With TASK, we obtain for the O interstitial near the SiO₂/4H-SiC(112̄0) interface (7.4 Å into the 4H-SiC from interface 2, bonded to 1 C + 2 Si at charge +2, bonded to 4 Si at charge -2) (remark: one site in one model; a metastable level in HSE06; its depth differs with its charge; the same calculation in HSE06 missed its lab check) a thermodynamic transition level ε(-1/-2) relative to the 4H-SiC valence band maximum of 1.01 eV.